Simulation summary

| Compound | Symmetry | Case | Theory | Remark | Energy relative to the C2/m structure [meV/atom] |
|---|---|---|---|---|---|
| low-temperature monoclinic BaBiO3 | P21/c, No. 14 | - | MACE-MPA-0 (machine-learned potential) | - | -1.09 |
| Nb3Cr intermetallic | Immm, No. 71 | - | SevenNet-l3i5 (machine-learned potential) | - | 0.00 |
| monoclinic NaSbS2 | C2/c, No. 15 | started as C2/c | DFT (PBEsol) | - | -10.76 |
| MoP2 (molybdenum phosphide) | Cmc21, No. 36 | - | RPA@r2SCAN | - | -46.21 |
| AsSb | Fm-3m | - | LDA (VWN) | doubtful: it includes the strain energy of another functional's geometry | 10.46 |
| SiO2 | I41/amd, No. 141 | - | DFT-LDA | - | 21.48 |
| SbS2 | C2/m | started as C2 | r2SCAN+D3(BJ) | - | 0.76 |
| WAs2 | Cmc21 | - | HSE06 hybrid DFT | doubtful: it includes the strain energy of another functional's geometry | 44.57 |
| B2 CoFe | Pm-3m, No. 221 | - | DFT-LDA | doubtful: it includes the strain energy of another functional's geometry | 87.44 |
| NbAs2 (niobium arsenide) | C2/m, No. 12 | started as C2 | MS2 | doubtful: it includes the strain energy of another functional's geometry | -0.04 |
| lonsdaleite (C) | P63/mmc, No. 194 | - | mBEEF | - | -190.2 |
| Cu2Te (copper telluride) | P4/nmm, No. 129 | - | PET-MAD-S 1.6 (machine-learned potential) | doubtful: it includes the strain energy of another functional's geometry | 111.0 |
| Fe2S3 (iron sulfide) | P-31c, No. 163 | - | PET-OMat-S (machine-learned potential) | - | -99.71 |
| SbSe2 | Pa-3, No. 205 | - | mBEEF | doubtful: it includes the strain energy of another functional's geometry | 258.5 |
| CoGe (cobalt germanide) | P63/mmc, No. 194 | started as wurtzite | HSE12s | doubtful: it includes the strain energy of another functional's geometry | 592.7 |
| CrAs2 (chromium arsenide) | Cmc21, No. 36 | - | PBEsol+SOC | doubtful: it includes the strain energy of another functional's geometry | 52.83 |
| CoCl3 (cobalt chloride) | R-3, No. 148 | - | DFT-LDA | - | 0.39 |
| LuGaO3 | P63/mmc | - | SevenNet-l3i5 (machine-learned potential) | - | -125.3 |
| Sc2O3 | R-3c | - | rigid-ion Morse (force field) | - | -85.28 |
| alpha-O | C2/m | started as C2/c | PBEsol+SOC | doubtful: it includes the strain energy of another functional's geometry | -1.87 |
| CuS | F-43m | - | rSCAN | doubtful: it includes the strain energy of another functional's geometry | -81.63 |
| SrHOCl | P63mc, No. 186 | - | SevenNet-l3i5 (machine-learned potential) | - | -5.46 |
| TeAsBr | P3m1, No. 156 | - | DFT-LDA | doubtful: it includes the strain energy of another functional's geometry | -48.23 |
| CaCu2Sn2 | Cmcm | - | SevenNet-0 (machine-learned potential) | - | 24.03 |
| YO2 (yttrium oxide) | P42/mnm, No. 136 | - | TPSS | doubtful: it includes the strain energy of another functional's geometry | 505.3 |
| GeO2 | I41/amd, No. 141 | - | SevenNet-l3i5 (machine-learned potential) | - | 30.74 |